DFT results

Task: estimate the r2SCAN+rVV10 result for the reaction Al-O + H2O → Al-OH + H-O of one molecule with one Al-O bond in Al2O3 in the amorphous state (one scissile bond of 1.72 Å selected for a low-lying transition state, with 4 O around the target Al and 3 Al around the leaving O, whose other bonds are at 127° and 148° to it) (remark: barely checked against measurements; a learned potential made the glass; other bonds change too; probably about 0.2 eV too low, to judge by coupled cluster on molecules; the search is unsure in glasses with a metal; the attacked bond doesn't fully break; includes a lasting rearrangement of the glass; a higher saddle may lie on the way).
Answer: ETS (vs. free gas + empty glass) -0.42 eV

Q: What does optB88-vdW//r2SCAN+rVV10 give for the reaction Ru(EtCp)2 → C14H17Ru* + H* (by C-H scission, on the surface's metal atoms; Ru(EtCp)2 = bis(ethylcyclopentadienyl)ruthenium) at a full inhibitor layer of isopropanol (bound by iPrOH → C3H7O* + ½ H2; 5.0 per nm²), less one molecule per cell, on bare TiN(100) (1.78 nm² cell) (remark: not checked against measurements)?
A: The transition-state energy referenced to the reactants at infinite separation is 1.29 eV, the activation barrier from the adsorbed state is 2.27 eV, the ETS(inhibited) − ETS(uninhibited), each at its best site is 1.08 eV and the reaction energy before product desorption, relative to the separated reactants is 0.33 eV.